DFT results

[r²SCAN] ordered Mg0.5Cd0.5Te (Pmn2_1, orthorhombic): lattice parameter a = 4.609 Å, lattice parameter b = 7.957 Å, cell parameter along the c axis = 7.533 Å, density = 4.712 g/cm^3, mean NN distance = 2.808 Å, average bond length from Cd to its 4 closest atoms = 2.840 Å
[optPBE-vdW] GaNbO4 (P2/c): me* = 1.10 m_e
[PBEsol] Al3As2Sb (Imm2, orthorhombic), +3% (010) biaxial strain: calculated Eg^dir = 0.977 eV
[r²SCAN] As2Sc3Zr (P-4m2, tetragonal): mean atomic volume = 20.0 Å³ per atom